Simulation summary

At the DFT-HSE06 level, β-SnF2 shows a theoretical smallest direct gap of 4.91 eV.

At the self-consistent phonons (a learned potential corrected by PBEsol, on DFT's structure as the potential relaxed it when warm) level, NaAg2SbCl6 (R-3, rhombohedral) (temperature: 300) shows a lowest static phonon frequency in the superlattice at 300 K (SCPH, PBEsol-corrected potential) of 7 cm^-1, a static ω_min of the cell-doubling modes (SCPH, 300 K, PBEsol-corrected potential) of 7 cm^-1, a static SCPH frequency of the lowest Γ-point optical mode at 300 K with a PBEsol-corrected potential of 23 cm^-1, a lowest static ω_opt(Γ) if that mode is polar (SCPH, 300 K, PBEsol-corrected potential) of 23 cm^-1, a σ^A(300 K) from SCPH with the geometry optimized by a PBEsol-corrected ML potential of 0.50 and a V(300 K) from SCPH with a PBEsol-corrected MLIP of 26.58 Å³/atom.

According to DFT-HSE06, BaSn(PO4)2 (C2/m, monoclinic) has a theoretical E_gap of 5.95 eV. Experiment gives BaSn(PO4)2 (C2/m) an optical gap of 3.65 eV (UV absorption edge, UV-Vis absorption).

At the DFT-r2SCAN level, a (110) slab of antiperovskite Nd3InC shows an electron work function of 2.22 eV.

At the DFT-r2SCAN level, Hf3HgB4 (Pmmm, orthorhombic) shows a magnetic moment per atom of 0.00 μB/atom.

At the DFT-HSE06 level, LiGeBr3 (R3c) shows a theoretical smallest direct gap of 3.58 eV.

According to r²SCAN+rVV10, MgAl2Se4 (R-3m, rhombohedral) has a V/N of 23.9 Å³/atom.

At the DFT-r2SCAN level, La3CuGeO7 (P63) shows a magnetic moment per atom of 0.00 μB/atom.

According to r²SCAN+rVV10, half-Heusler CuCdSb has a solar absorptance α_s (flat surface) of 44 %, a Q_LSP (−ε′/ε″) at 633 nm of 0.00, a reflectance at 633 nm of 54 %, a light transmittance τ_v of a layer of thickness 10 nm under daylight illumination of 9 %, a polarised reflectance contrast ΔR at 633 nm of 0 points and an imaginary part of the interband dielectric function averaged over 800–2500 nm of 6.8.

According to r²SCAN with spin-orbit coupling, Ag2SeO3 (P31m) has a VB-edge spin splitting Δ_v from r2SCAN of 0.000 meV, a r2SCAN Rashba coefficient α_R at the valence band maximum of 0.00 eV Å, a CBM spin splitting (r2SCAN) of 1 meV and a r2SCAN VBM valley splitting of 0.000 meV.

According to r²SCAN, for the best-conducting or the mean polarisation, Ca2Pd (Pnma) has a lowest plasmon energy ħω_p (highest-conductivity or averaged polarization) of 9.15 eV.

According to r²SCAN+rVV10, RbUCl6 (R-3, rhombohedral) (remark: the magnetic order is undecided) has a magnetic moment per atom of 0.12 μB/atom.

According to r²SCAN+rVV10, ThZrBi (I4/mmm) has a V/N of 28.0 Å³/atom.

According to DFT-r2SCAN, NaGaOSe (P-62m, hexagonal) has a volumetric mass density of 3.25 g/cm³, an energy above the convex hull of competing phases of 12 meV atom⁻¹ and an atomisation energy per atom of 3.86 eV/atom.

According to r²SCAN with independent particles and HSE06's gap, at long wavelengths, Hg3BO3 (R-3) has an IPA birefringence Δn(0) in the static limit of 0.268 and a long-wavelength refractive index (IPA) of 2.40.

At the DFT-r2SCAN level, NaVMoO6 (P21/m) shows a magnetic moment per atom of 0.00 μB/atom.

According to isotropic Eliashberg theory in PBEsol, BaPdPbBi (Cmcm, orthorhombic) has a T_c (isotropic Migdal–Eliashberg) of 1.7 K.

According to at 0 K, LDA, Rb2MgSiO4 (I-4, tetragonal) has a largest clamped electro-optic coefficient of 2.53 pm/V, a highest clamped EO figure of merit n³r of 12.3 pm/V and a maximum clamped EO figure of merit n³r/ε_r (ε_r in the field direction) of 1.24 pm/V.

According to r²SCAN+rVV10, Rb2Lu2HfO6 (C2/m) has a volumetric mass density of 7.11 g/cm³ and an atomisation energy per atom of 6.40 eV/atom.

According to DFT-HSE06, LaSb2O4Cl (P4/mmm, tetragonal) has a theoretical E_gap of 1.51 eV.

According to DFT-r2SCAN, Ra2BeF6 (Fm-3m, cubic) has a low-frequency dielectric constant of 11.7.

At the DFT-PBEsol level, NaBe2As2 (I4/mmm, tetragonal) shows a V/N of 17.0 Å³/atom.

At the r²SCAN+rVV10 level, Cs2PdSe2 (Ibam, orthorhombic) shows a volumetric mass density of 5.06 g/cm³, an energy above the convex hull of competing phases of 219 meV atom⁻¹, an atomisation energy per atom of 3.14 eV/atom and a N(E_F) of 0.45 per eV per atom.

According to DFT-r2SCAN, YbGa4 (C2/m, monoclinic) has a volumetric mass density of 7.76 g/cm³, an energy above the convex hull of competing phases of -7 meV atom⁻¹, an atomisation energy per atom of 3.10 eV/atom and a N(E_F) of 0.24 per eV per atom.

According to r²SCAN, averaged at 300 K, CuGaSnSe4 (I-4, tetragonal) has an average hole effective mass of 0.91 m_e.

According to DFT (LDA), ilmenite TiSnO3 has a volumetric mass density of 4.91 g/cm³.

According to DFT-r2SCAN, Li2ThN2 (P-3m1, trigonal) has a volumetric mass density of 7.00 g/cm³, an energy above the convex hull of competing phases of -114 meV atom⁻¹ and an atomisation energy per atom of 4.95 eV/atom. In the lab, Li2ThN2 (P-3) shows a density of 6.95 g/cm³ (X-ray density).

At the DFT-HSE06 level, ZrGeO4 (I41/a) shows a theoretical E_gap of 5.78 eV.

According to r²SCAN+rVV10, Sc2HfSe4 (Cmmm, orthorhombic) has a volumetric mass density of 6.26 g/cm³, an energy above the convex hull of competing phases of 21 meV atom⁻¹, an atomisation energy per atom of 5.49 eV/atom and a N(E_F) of 0.45 per eV per atom.

According to DFT-r2SCAN, ScMgRhPt (P4/nmm, tetragonal) has a magnetic moment per atom of 0.00 μB/atom.

At the DFT-r2SCAN level, Na2PtH2 (I4/mmm, tetragonal) shows a ρ_ph(300 K) along the best-conducting direction (r2SCAN) of 24.05 μΩ-cm, a resistivity ratio of the least conductive to the most conductive direction at the r2SCAN level of 17.35, an electrical resistivity due to phonon scattering at 77 K, calculated with Ziman's formula and the r2SCAN functional of 6.69 μΩ-cm, a phonon-limited temperature coefficient of resistivity α (r2SCAN, 300 K) of 0.389 % per K, an electron mean free time in the Drude model at 300 K of 55.3 fs and a r2SCAN plasma frequency of 1.59 eV.

According to DFT-r2SCAN, HfNbS4 (P2/m, monoclinic) has a V/N of 21.8 Å³/atom.